Computed values

When F on O's site next to a vacancy of Al in α-Al2O3 in R-3c (charge 0, spin 1, about C1 symmetry, nucleus: Al with 6 O at 1.82 to 1.98 Å, 1.93 Å from the atom with the most spin) is calculated with PBEsol on HSE06 geometries, the quadrupole coupling eQVzz/h of ²⁷Al is 3.28 MHz and the net spin on the atom (in its Voronoi cell) is -0.003 electrons.